Simulation summary

We ran vdW-DF-C09 on NiBr2 (nickelous bromide) (space group R-3m, #166) (+2.4% biaxial strain parallel to (0001), zero out-of-plane strain) and found that its lowest Γ-point phonon frequency excluding acoustic modes (imaginary reported as negative) is 108.4 cm-1.
When antiperovskite La3InN (space group Pm-3m) is calculated with MACE-MPA-0 (machine-learned potential), the lowest Γ-point phonon frequency excluding acoustic modes (imaginary reported as negative) is 43.39 cm-1.
When a two-dimensional (2D) nanosheet of InBiBr6 (+1.2% in-plane biaxial strain) is calculated with PET-MAD-S 1.6+D3(BJ) (machine-learned potential), the lowest Γ-point phonon frequency excluding acoustic modes (imaginary reported as negative) is 32.00 cm-1.
When ordered Mg0.5Cd0.5Te (space group R3m, #160) is calculated with DFT-PBEsol, the lowest Γ-point phonon frequency excluding acoustic modes (imaginary reported as negative) is 33.69 cm-1.
When PbZnGd (space group P63/mmc, #194) is calculated with SevenNet-l3i5 (machine-learned potential) (remark: doubtful: it relaxed to a cell whose proportions differ from the given one's by over 8%), the lowest Γ-point phonon frequency excluding acoustic modes (imaginary reported as negative) is -89.99 cm-1.
When ordered In0.5Al0.5BP2 (space group R3m, #160) is calculated with PET-MAD-S 1.6 (machine-learned potential), the lowest Γ-point phonon frequency excluding acoustic modes (imaginary reported as negative) is 55.44 cm-1.
We ran Stillinger-Weber (force field) on ordered Cd0.5Zn0.5S0.5Se0.5 (space group P3m1, #156) (under 4 GPa) and found that its lowest Γ-point phonon frequency excluding acoustic modes (imaginary reported as negative) is 95.12 cm-1.
We ran SevenNet-l3i5 (machine-learned potential) on Li2Pd3SO8 (space group R-3m) and found that its lowest Γ-point phonon frequency excluding acoustic modes (imaginary reported as negative) is -203.4 cm-1.
When MgSnN2 (magnesium tin nitride) (space group R3m, #160) (+3% biaxial strain parallel to (11-20), zero out-of-plane strain) is calculated with DFT (LDA), the lowest Γ-point phonon frequency excluding acoustic modes (imaginary reported as negative) is 118.5 cm-1.
We ran PBEsol+U on wurtzite CdO (space group P63mc) and found that its lowest Γ-point phonon frequency excluding acoustic modes (imaginary reported as negative) is 54.57 cm-1.
When 1T-stannic selenide (-2.25% [0001] uniaxial strain) is calculated with DFT (LDA), the lowest Γ-point phonon frequency excluding acoustic modes (imaginary reported as negative) is 133.0 cm-1.
We ran DFT (LDA) on sulvanite copper niobium sulfide (space group P-43m, #215) and found that its lowest Γ-point phonon frequency excluding acoustic modes (imaginary reported as negative) is 89.31 cm-1.
When wurtzite aluminium arsenide (lattice fixed to that of GaAs) is calculated with PET-MAD-S 1.6 (machine-learned potential), the lowest Γ-point phonon frequency excluding acoustic modes (imaginary reported as negative) is 77.09 cm-1.
We ran DFT-PBEsol on LiC (space group Immm) (+2.4% biaxial strain in the (001) plane) and found that its lowest Γ-point phonon frequency excluding acoustic modes (imaginary reported as negative) is 287.9 cm-1, its relative permittivity εr (electronic contribution, averaged over directions) is 3.374 and its n_avg (long-wavelength limit, mean over directions) is 1.837.
When Cd3HgSe4 (space group P-43m) is calculated with DFT-PBEsol, the lowest Γ-point phonon frequency excluding acoustic modes (imaginary reported as negative) is 28.25 cm-1.
We ran PET-OMAD-S (machine-learned potential) on InAgNa2P2 (space group P-4m2, #115) and found that its lowest Γ-point phonon frequency excluding acoustic modes (imaginary reported as negative) is 51.99 cm-1.